First-principles data

[PET-OMAD-S (machine-learned potential)] HfTa3N4 [R-3m, No. 166], at 2 gigapascals: mean atomic volume = 10.6 Å^3/atom
[PET-OMat-S (machine-learned potential)] NaLiTaNbO6 [R3, No. 146], +0.75% biaxial strain parallel to (0001): mean atomic volume = 12.0 Å^3/atom
[SevenNet-l3i5 (machine-learned potential)] pyrite-type CuS2, starting from the P21 structure (remark: doubtful: it includes the strain energy of another functional's geometry): energy difference ΔE with respect to the Pnnm phase = -5.28 meV/atom
[r2SCAN+rVV10] CH [P-3m1]: mean atomic volume = 6.3 Å^3/atom
[GLLB-SC] LiGeTaO5 [C2/c, No. 15], +2.4% [010] uniaxial strain: calculated E_g (direct) = 6.623 eV
[PBE+D3(BJ)] Bi3SbS3Te3 [R3m]: m_e* = 0.46 m₀
[HSE06@PBE] cubic perovskite KMgF3, +0.5% biaxial strain parallel to (110): calculated E_g (direct) = 9.407 eV
[PET-OMat-S (machine-learned potential)] Ta2VTiSi4 [Pmm2, No. 25], shear strain of +2.25% between the [010] and [001] directions: E_strained − E_unstrained = 2.383 meV/atom, shear stress = 2.346 GPa
[r²SCAN] Hf3Ta3Al2C4 [P3m1, No. 156]: DOS within ~0.4 eV of E_F = 0.280 states/eV per atom
[PW91] C15 ZrW2, +2.4% strain along [111], no Poisson relaxation: calculated energy gap = 0.00 eV; vs lab value: unstrained ZrW2 (Fd-3m): band gap = 0 eV (a metal, no gap)
[LDA] defect chalcopyrite CdAl2Te4 [I-4, No. 82], -1.5% biaxial strain parallel to (001): calculated E_g (direct) = 1.779 eV
[SevenNet-0 (machine-learned potential)] ordered Ta0.25Nb0.75S2 [P2/m, No. 10]: lowest zone-centre optic mode frequency (negative when imaginary) = -79.82 cm⁻¹
[HSE06@PBE] Cd2Zn2Se3Te [Pmm2], +3.6% shear strain between [001] and [010]: calculated E_g (direct) = 1.125 eV
[GFN1-xTB (tight binding)] GaN, (0001) plane strained biaxially by +4.5%, remaining dimensions unchanged: E_strained − E_unstrained = 34.80 meV/atom, average in-plane stress (σ_xx + σ_yy)/2 (tensile > 0) = 8.596 GPa
[PBE] Ga4SnO8 [C2/m, No. 12], +1.5% biaxial strain parallel to (100): E_strained − E_unstrained = 4.403 meV/atom, average in-plane stress (σ_xx + σ_yy)/2 (tensile > 0) = 4.000 GPa
[PBE+D3(BJ)] ordered HgSe0.75S0.25 [P-43m, No. 215], -1.2% biaxial strain parallel to (001): mean atomic volume = 28.7 Å^3/atom